At the PBEsol on r2SCAN+rVV10 geometries level, anatase TiO2 with 2 Al for Ti and 1 O vacancy in 8 formula units (lowest arrangement found, (101) film at 0% biaxial strain, space group P-1, the ideal anatase cell's axes) (remark: not checked against measurements; the anatase cell is partly reconstructed; for one orientation of the dopants) shows a site-averaged aa component of the Al Born effective charge tensor of 3.39 e, a site-averaged b-axis Born effective charge of aluminum of 2.79 e, an avg. Al Born effective charge (BEC, cc component) of 3.63 e, a site-averaged aa component of the Ti Born effective charge tensor of 5.12 e, a site-averaged b-axis Born effective charge of titanium of 5.16 e and an avg. Ti Born effective charge (BEC, cc component) of 4.95 e.
At the PBEsol on r2SCAN+rVV10 geometries level, rutile TiO2 with 2 Al for Ti and 1 O vacancy in 8 formula units (lowest arrangement found, (110) film clamped to the lattice of SnO2, space group P1, the ideal rutile cell's axes a ≤ b) (remark: not checked against measurements) shows a site-averaged aa component of the Al Born effective charge tensor of 3.22 e, a site-averaged b-axis Born effective charge of aluminum of 3.41 e, an avg. Al Born effective charge (BEC, cc component) of 3.65 e, a site-averaged aa component of the Ti Born effective charge tensor of 4.74 e, a site-averaged b-axis Born effective charge of titanium of 5.07 e and an avg. Ti Born effective charge (BEC, cc component) of 5.53 e.
According to PBEsol on r2SCAN+rVV10 geometries, rutile TiO2 with 2 Al for Ti and 1 O vacancy in 16 formula units (lowest arrangement found, (101) film clamped to the lattice of SnO2, space group P1, the ideal rutile cell's axes) (remark: not checked against measurements; the rutile cell can't hold a distortion that may lower it; for one orientation of the dopants) has a site-averaged aa component of the Al Born effective charge tensor of 3.88 e, a site-averaged b-axis Born effective charge of aluminum of 3.89 e, an avg. Al Born effective charge (BEC, cc component) of 3.58 e, a site-averaged aa component of the Ti Born effective charge tensor of 4.92 e, a site-averaged b-axis Born effective charge of titanium of 4.93 e and an avg. Ti Born effective charge (BEC, cc component) of 6.71 e.
According to PBEsol on r2SCAN+rVV10 geometries, perovskite SrTiO3:Al,Nb (1 Al_Ti + 1 Nb_Ti per 4 f.u.) (lowest-energy configuration found, zero stress, space group P4/m, pseudocubic axes with a ≤ b ≤ c) (remark: not checked against measurements) has a site-averaged aa component of the Al Born effective charge tensor of 4.02 e, a site-averaged b-axis Born effective charge of aluminum of 4.02 e, an avg. Al Born effective charge (BEC, cc component) of 4.06 e, a site-averaged aa component of the Ti Born effective charge tensor of 6.32 e, a site-averaged b-axis Born effective charge of titanium of 6.32 e and an avg. Ti Born effective charge (BEC, cc component) of 7.24 e.
At the PBEsol on r2SCAN+rVV10 geometries level, TiO2 in the rutile structure with Al on 2 of the Ti sites and 1 O site left vacant in 16 formula units (lowest arrangement found, (100) film at 0% biaxial strain, space group Fmm2, the ideal rutile cell's axes) (remark: not checked against measurements; functionals give different space groups) shows a site-averaged aa component of the Al Born effective charge tensor of 3.92 e, a site-averaged b-axis Born effective charge of aluminum of 3.92 e, an avg. Al Born effective charge (BEC, cc component) of 3.47 e, a site-averaged aa component of the Ti Born effective charge tensor of 5.50 e, a site-averaged b-axis Born effective charge of titanium of 5.50 e and an avg. Ti Born effective charge (BEC, cc component) of 7.13 e.
According to PBEsol on r2SCAN+rVV10 geometries, perovskite SrTiO3 with 1 Ti replaced by Al and 1 O by F in a supercell of 4 formula units (zero-stress geometry in P4, lowest-energy atomic arrangement found, axes chosen so that a_pc ≤ b_pc ≤ c_pc) (remark: not checked against measurements) has a site-averaged aa component of the Al Born effective charge tensor of 4.07 e, a site-averaged b-axis Born effective charge of aluminum of 4.07 e, an avg. Al Born effective charge (BEC, cc component) of 3.38 e, a site-averaged aa component of the O Born effective charge tensor of -2.93 e, a site-averaged b-axis Born effective charge of oxygen of -2.93 e and an avg. O Born effective charge (BEC, cc component) of -2.71 e.
According to PBEsol on r2SCAN+rVV10 geometries, TiO2 in the rutile structure with Al on 2 of the Ti sites and 1 O site left vacant in 8 formula units (most stable configuration found, (101)-oriented film pseudomorphic on RuO2, P1 symmetry, axes of the ideal rutile cell) (remark: not checked against measurements) has a site-averaged aa component of the Al Born effective charge tensor of 3.48 e, a site-averaged b-axis Born effective charge of aluminum of 3.41 e, an avg. Al Born effective charge (BEC, cc component) of 3.50 e, a site-averaged aa component of the Ti Born effective charge tensor of 5.31 e, a site-averaged b-axis Born effective charge of titanium of 5.17 e and an avg. Ti Born effective charge (BEC, cc component) of 6.39 e.